We ran DFT (r2SCAN) on Tb2Ni2Sn (P4/mbm) and found that its electrons per atom (filled shells, Tb 5d) is 2.3, its band centre from the Fermi level (filled shells, Tb 5d) is -2.37 eV, its electrons per atom (filled shells, Ni 3d) is 8.9, its band centre from the Fermi level (filled shells, Ni 3d) is -1.76 eV, its electrons per atom (filled shells, Sn 5s) is 1.4 and its band centre from the Fermi level (filled shells, Sn 5s) is -7.82 eV.
We ran DFT (r2SCAN) on Eu2NiPdGa4 (Amm2) and found that its electrons per atom (filled shells, Eu 5d) is 1.7, its band centre from the Fermi level (filled shells, Eu 5d) is -2.88 eV, its electrons per atom (filled shells, Eu 4f) is 6.8, its band centre from the Fermi level (filled shells, Eu 4f) is -0.34 eV, its electrons per atom (filled shells, Ni 3d) is 8.9 and its band centre from the Fermi level (filled shells, Ni 3d) is -1.93 eV.
When LaY3Co2 (C2/m) is calculated with DFT (r2SCAN), the electrons per atom (filled shells, La 5d) is 2.5, the band centre from the Fermi level (filled shells, La 5d) is -1.53 eV, the electrons per atom (filled shells, La 4f) is 0.2, the band centre from the Fermi level (filled shells, La 4f) is -1.30 eV, the electrons per atom (filled shells, Y 4d) is 2.0 and the band centre from the Fermi level (filled shells, Y 4d) is -1.32 eV.
We ran DFT (r2SCAN) on CaSe2O5 (Pbca) and found that its electrons per atom (filled shells, Se 4p) is 2.1, its band centre from the valence band top (filled shells, Se 4p) is -4.78 eV, its electrons per atom (filled shells, O 2p) is 4.9 and its band centre from the valence band top (filled shells, O 2p) is -2.57 eV.
When Ti6Sn5 (Immm) is calculated with DFT (r2SCAN), the electrons per atom (filled shells, Ti 3d) is 3.0, the band centre from the Fermi level (filled shells, Ti 3d) is -1.35 eV, the electrons per atom (filled shells, Sn 5s) is 1.4, the band centre from the Fermi level (filled shells, Sn 5s) is -7.65 eV, the electrons per atom (filled shells, Sn 5p) is 3.0 and the band centre from the Fermi level (filled shells, Sn 5p) is -2.86 eV.
When CrRh2Te4 (C2/m) is calculated with DFT (r2SCAN), the electrons per atom (filled shells, Cr 3d) is 4.9, the band centre from the Fermi level (filled shells, Cr 3d) is -2.27 eV, the electrons per atom (filled shells, Rh 4d) is 8.3, the band centre from the Fermi level (filled shells, Rh 4d) is -2.97 eV, the electrons per atom (filled shells, Te 5s) is 1.8 and the band centre from the Fermi level (filled shells, Te 5s) is -12.10 eV.
When Nb4O5 (P42/nmc) is calculated with DFT (r2SCAN), the electrons per atom (filled shells, Nb 4d) is 3.3, the band centre from the valence band top (filled shells, Nb 4d) is -3.23 eV, the electrons per atom (filled shells, O 2p) is 4.9 and the band centre from the valence band top (filled shells, O 2p) is -5.82 eV.
We ran DFT (r2SCAN) on Mg6Sn2N (Fm-3m) and found that its electrons per atom (filled shells, Sn 5s) is 1.8, its band centre from the Fermi level (filled shells, Sn 5s) is -7.36 eV, its electrons per atom (filled shells, Sn 5p) is 4.3, its band centre from the Fermi level (filled shells, Sn 5p) is -2.31 eV, its electrons per atom (filled shells, N 2p) is 5.0 and its band centre from the Fermi level (filled shells, N 2p) is -3.75 eV.
We ran DFT (r2SCAN) on sulvanite-type Cu3TaSe4 (P-43m) and found that its electrons per atom (filled shells, Cu 3d) is 9.7, its band centre from the valence band top (filled shells, Cu 3d) is -2.15 eV, its electrons per atom (filled shells, Ta 5d) is 4.0, its electrons per atom (filled shells, Se 4p) is 4.6 and its band centre from the valence band top (filled shells, Se 4p) is -3.31 eV.
When Mg3Ag2Au (P-3m1) is calculated with DFT (r2SCAN), the electrons per atom (filled shells, Ag 4d) is 9.9, the band centre from the Fermi level (filled shells, Ag 4d) is -5.41 eV, the electrons per atom (filled shells, Au 5d) is 9.8 and the band centre from the Fermi level (filled shells, Au 5d) is -5.06 eV.
When NbAgIn2 (P4/mmm) is calculated with DFT (r2SCAN), the electrons per atom (filled shells, Nb 4d) is 4.6, the band centre from the Fermi level (filled shells, Nb 4d) is -1.99 eV, the electrons per atom (filled shells, Ag 4d) is 9.7, the band centre from the Fermi level (filled shells, Ag 4d) is -5.47 eV, the electrons per atom (filled shells, In 5s) is 1.0 and the band centre from the Fermi level (filled shells, In 5s) is -6.54 eV.
We ran DFT (r2SCAN) on Gd(IO3)3 (P21/c) and found that its electrons per atom (filled shells, O 2p) is 4.9 and its band centre from the valence band top (filled shells, O 2p) is -2.16 eV.